DFT results

crystal	space group	system	functional	remark	¹³C Fermi contact term a [MHz]	dipolar ¹³C hyperfine coupling constant T (A∥ = a_iso + 2T) [MHz]
3C-SiC	F-43m	interstitial N, 3C polytype, charge +2, spin 1/2, about C2v symmetry, nucleus: C with 4 Si at 1.84 to 1.90 Å, 3.66 Å from the atom with the most spin, mean of 4 alike	r2SCAN on HSE06 geometries	in a test radical the isotropic part was over 25% off the all-electron value	8.42	2.92